First-principles data

At the r²SCAN level, CaCu5-type LaNi5 [P6/mmm] shows a ratio of the second-greatest to the greatest of the three principal plasma energies of 0.82, a share of sunlight that a flat surface absorbs of 37 %, a transmittance of daylight through a film 10 nm thick of 20 %, a plasmonic quality −ε1/ε2 at 633 nm of 0.28, a reflectance at 633 nm of 64 % and a contrast of the reflectance between polarisations at 633 nm of 4 points.
At the r2SCAN+rVV10 level, C15 TiCr2 shows an energy of formation of 0.07 eV/atom.
At the HSE level, zinc-blende BePo shows an energy of formation of -0.18 eV/atom.
According to r²SCAN, V5Mn4Ru [P4/mmm] has an energy of formation of -0.24 eV/atom.
According to r²SCAN, LaGaOSe2 [No. 29] has a shear modulus of 33 GPa and a Young's modulus of 83 GPa.
According to r2SCAN+rVV10, the (20-1) facet of InGa2Te3 [No. 12] has an ionization energy of 5.22 eV.
According to phonons alone in PBEsol, with the spins held in order, at 300 K, Mn5Ni8Sn3 [R-3m] has a phonon-limited mean free path of electrons at 300 K of 10.9 nm and a phonon-limited resistivity at 300 K of 14.11 μΩ cm.
At the r²SCAN level, the (10-1) facet of Fe5B2 [No. 15] shows a surface energy of 2.73 J/m2.
According to r2SCAN, for the best-conducting or the mean polarisation, PrNdTe [No. 139] (remark: above a zero of ε1 at 2.93 eV that is too damped to count) has an energy of the lowest plasmon for the best-conducting or the mean polarisation of 12.99 eV.
According to GGA-PBEsol, V3N2 [No. 31] has a shear modulus of 171 GPa and a Young's modulus of 430 GPa.
At the r2SCAN+U level, GaVO3 [No. 148] shows a volume of 9.9 Å³/atom.
According to r2SCAN's bands fitted to HSE06's (with spin-orbit coupling), ilmenite-type ZnTiO3 [R-3] has a band gap of the bands used, in HSE06 with spin-orbit coupling of 4.77 eV.